DFT results

ordered Mo0.5W0.5Si2 in Cmmm was studied in r2SCAN meta-GGA (remark: without LO-TO splitting), where its maximum zone-center phonon frequency (no LO-TO splitting) equals 446 cm-1.

Within WC, SrPtGe3 in I4mm (uniaxially strained by +2.4% along [001]) is found to have an average DOS within approximately ±0.2 eV of the Fermi level of 0.324 states/eV per atom, an elastic strain energy of 3.060 meV per atom and a σ (uniaxial, tension positive) of 2.067 GPa.